First-principles data

Q: What does PBEsol on r²SCAN geometries give for the model's only Ta atom bonded to five N and one Hf in the electrode in a stack of monoclinic HfO₂(001) film with TaN(001) top and bottom electrodes (remark: atoms' shifts narrowly missed their lab check; one small model of the interface; the stack has a lower, rebuilt form)?
A: The initial-state Ta 4f core-level shift relative to the average line inside the electrode is 0.06 eV.